DFT results

We ran rev-vdW-DF2 on SiF3N(CH3)2 adsorbed on tetragonal MoSi2(110) with mixed Mo/Si termination (remark: this method missed its lab check) and found that its ΔE_ads (negative for stable adsorption) is -0.73 eV and its formation energy w.r.t. CH4(g), NH3(g), SiH4(g), HF(g) and H2(g) is -3.31 eV.

When hexafluoroacetylacetone (enol) adsorbed on θ-TaN(0001), with a full layer of NH in the places of the next N (coverage 1.12 per nm², intact) is calculated with r²SCAN+rVV10 (remark: not checked against measurements; an idealized termination), the binding energy to the surface (negative if bound) is -0.83 eV.

When AlHCl2 adsorbed on Ru(0001) is calculated with r²SCAN+rVV10//rev-vdW-DF2 (remark: the same calculation in rev-vdW-DF2 missed its lab check), the ΔE_ads (negative for stable adsorption) is -3.36 eV and the ΔEf (vs. Al(s), HCl(g), H2(g)) is -5.03 eV.

When BCl3 on a fluorinated bixbyite Y2O3(111) slab with 3.1 F in bridging sites per nm² (coverage 0.52 × 10¹⁴ cm⁻², molecular state) is calculated with HSE06-D3//r²SCAN+rVV10 (remark: not checked against measurements), the binding energy to the surface (negative if bound) is -3.24 eV.

We ran RPA@PBEsol//r²SCAN+rVV10 on pyridine adsorbed on bare TiN(100) (coverage 0.86 × 10¹⁴ cm⁻², molecular state) (remark: not checked against measurements) and found that its binding energy to the surface (negative if bound) is -0.83 eV.

When AsH3 adsorbed on α-cristobalite SiO2(101) with a mixed termination of 2.4 trimethylsiloxy and 2.4 OH nm⁻² (coverage 0.61 × 10¹⁴ cm⁻², molecular state) is calculated with ωB97M-V//r²SCAN+rVV10 (remark: not checked against measurements; one of several forms of this termination), the binding energy to the surface (negative if bound) is -0.38 eV.

When atomic N adsorbed on hydroxylated β-Ga2O3(010), with 5.8 terminal OH and 5.8 bridging OH per nm² (surface concentration 0.73E14 cm-2) is calculated with ωB97M-V//r²SCAN+rVV10 (remark: not checked against measurements; at best metastable, as a reacted form is lower in r2SCAN+rVV10; a bond of the surface opens), the binding energy to the surface (negative if bound) is -1.01 eV and the adsorption energy E_ads, with ½ E(N2) as the adsorbate reference is 4.00 eV.

When NbCl5/a-Al2O3 with 7.2 surface OH groups per nm² (coverage 0.90 × 10¹⁴ cm⁻², molecular state) is calculated with RPBE-D3//r²SCAN+rVV10 (remark: not checked against measurements; one small patch, and a learned potential made the glass; the surface is metastable, as it has a lower form), the binding energy to the surface (negative if bound) is -1.78 eV.

When SiClF3 adsorbed on Si-terminated IrSi(011) (axes b < a < c) is calculated with r²SCAN+rVV10//rev-vdW-DF2 (remark: the same calculation in rev-vdW-DF2 missed its lab check), the ΔE_ads (negative for stable adsorption) is -0.40 eV and the formation energy relative to HF(g), SiH4(g), HCl(g) and H2(g) is -5.37 eV.

When adsorbed CH4 on Si(111):H with every surface Si site bearing one H (coverage 0.87 × 10¹⁴ cm⁻², molecular state) is calculated with HSE06-D3//r²SCAN+rVV10 (remark: not checked against measurements), the binding energy to the surface (negative if bound) is -0.12 eV.

When AlMe3 adsorbed on β-Si3N4(0001) with 6.0 NH2 and 6.0 NH per nm² (coverage 0.67 × 10¹⁴ cm⁻², molecular state) is calculated with ωB97M-V//r²SCAN+rVV10 (remark: not checked against measurements; counts from the monomer, though the vapour can be largely dimers), the binding energy to the surface (negative if bound) is -1.45 eV.

We ran rev-vdW-DF2 on CH3CH(CH3)OH* on Mo(110) (remark: this method missed its lab check) and found that its ΔE_ads (negative for stable adsorption) is -1.03 eV and its formation energy (gas-phase references: CH4, H2O, H2) is 1.11 eV.

When CH2/hydroxylated m-HfO2(-111), OH density 2.3 nm⁻² terminal and 2.3 nm⁻² bridging (coverage 0.76 × 10¹⁴ cm⁻², molecular state) is calculated with r²SCAN+rVV10 (remark: not checked against measurements; at best metastable, as a reacted form is lower in r2SCAN+rVV10; a bond of the surface opens), the binding energy to the surface (negative if bound) is -2.62 eV.

We ran rev-vdW-DF2 on CH3NCNCH3 adsorbed on Si-terminated CoSi2(111) (remark: this method missed its lab check) and found that its ΔE_ads (negative for stable adsorption) is -2.44 eV and its formation energy (gas-phase references: CH4, NH3, H2) is 2.88 eV.

We ran r²SCAN+rVV10 on SiBr4 adsorbed on the clean Ir(111) surface (coverage 0.98 × 10¹⁴ cm⁻², molecular state) (remark: this method missed its lab check; at best metastable, as a reacted form is lower in r2SCAN+rVV10) and found that its binding energy to the surface (negative if bound) is -2.03 eV.

When AsH3/fluorinated m-ZrO2(-111) (18.0 F nm⁻²) (coverage 0.75 × 10¹⁴ cm⁻², molecular state) is calculated with RPBE-D3//r²SCAN+rVV10 (remark: not checked against measurements; the surface is metastable, as it has a lower form; a bond of the surface opens), the binding energy to the surface (negative if bound) is -0.34 eV.

When iPrNH2 adsorbed on bare Cu(111) (coverage 1.14 × 10¹⁴ cm⁻², molecular state) is calculated with vdW-DF2 (remark: the same calculation in r2SCAN+rVV10 missed its lab check), the binding energy to the surface (negative if bound) is -0.66 eV.

We ran ωB97M-V//r²SCAN+rVV10 on atomic Cl adsorbed on zinc-blende ZnS(110), with one H2S for each top Zn, a third of them split into SH and H (surface concentration 0.82E14 cm-2) (remark: not checked against measurements; the surface is metastable, as it has a lower form; at best metastable, as a reacted form is lower in r2SCAN+rVV10) and found that its binding energy to the surface (negative if bound) is -1.02 eV and its adsorption energy E_ads, with ½ E(Cl2) as the adsorbate reference is 0.23 eV.

We ran rev-vdW-DF2 on CF2CCHCCF on Al-terminated θ-CuAl2(001) (remark: this method missed its lab check) and found that its ΔE_ads (negative for stable adsorption) is -4.50 eV and its formation energy (gas-phase references: HF, CH4, H2) is 8.16 eV.

We ran vdW-DF2 on PH3 adsorbed on a bare NiSi(010) slab, Pnma convention with the shortest lattice constant along b (coverage 0.89 × 10¹⁴ cm⁻², molecular state) (remark: not checked against measurements; the thin slab distorts; the surface is metastable, as it has a lower form; at best metastable, as a reacted form is lower in r2SCAN+rVV10) and found that its binding energy to the surface (negative if bound) is -0.61 eV.

When Ti(NMe2)4 adsorbed on hydroxylated anatase TiO2(001), with 4.7 terminal OH per nm² (coverage 0.78 × 10¹⁴ cm⁻², molecular state) is calculated with HSE06-D3//r²SCAN+rVV10 (remark: not checked against measurements; the real surface's reconstruction is left out; at best metastable, as a reacted form is lower in r2SCAN+rVV10), the binding energy to the surface (negative if bound) is -1.49 eV.

When W(CO)6/H/Si0.5Ge0.5(100)-(2×1) with 1 ML H, i.e. one H per surface dimer atom (coverage 0.82 × 10¹⁴ cm⁻², molecular state) is calculated with r²SCAN+rVV10 (remark: not checked against measurements; one random arrangement of the alloy), the binding energy to the surface (negative if bound) is -0.44 eV.

When MoCl4* on the Mo/N-terminated β-Mo2N(001) surface is calculated with rev-vdW-DF2 (remark: this method missed its lab check), the ΔE_ads (negative for stable adsorption) is -5.88 eV and the ΔEf (vs. Mo(s), HCl(g), H2(g)) is -6.34 eV.

We ran vdW-DF2 on Mo(C6H6)2 on the 0.5 ML threefold-O (2×1) precovered W(110) surface (coverage 0.88 × 10¹⁴ cm⁻², molecular state) (remark: not checked against measurements) and found that its binding energy to the surface (negative if bound) is -1.10 eV.

We ran optB88-vdW//rev-vdW-DF2 on Si-terminated PtSi(011) slab (axes b < a < c) carrying adsorbed SiH3I (remark: the same calculation in rev-vdW-DF2 missed its lab check) and found that its ΔE_ads (negative for stable adsorption) is -0.53 eV and its formation energy (gas-phase references: SiH4, HI, H2) is -1.20 eV.

We ran rev-vdW-DF2//r²SCAN+rVV10 on acetylacetone (enol) adsorbed on fluorinated wurtzite ZnO(10-10), with 11.9 F per nm² (coverage 0.75 × 10¹⁴ cm⁻², molecular state) (remark: not checked against measurements; the surface is metastable, as it has a lower form; at best metastable, as a reacted form is lower in r2SCAN+rVV10; a bond of the surface opens) and found that its binding energy to the surface (negative if bound) is -1.08 eV.

We ran r²SCAN+rVV10//rev-vdW-DF2 on the CH4/NiAl(110) adsorption system (Al/Ni-terminated, 12.8 Al/nm² preadsorbed) (cell cross-section 0.94 nm^2) (remark: the same calculation in rev-vdW-DF2 missed its lab check on clean surfaces) and found that its ΔE_ads (negative for stable adsorption) is -0.11 eV and its E_ads − E_ads(clean surface), positive if weaker is 0.01 eV.

When AlH3(N(CH3)3)* on Rh(111) is calculated with rev-vdW-DF2 (remark: this method missed its lab check), the ΔE_ads (negative for stable adsorption) is -4.02 eV and the formation energy referenced to solid Al and gas-phase CH4, NH3 and H2 is -1.41 eV.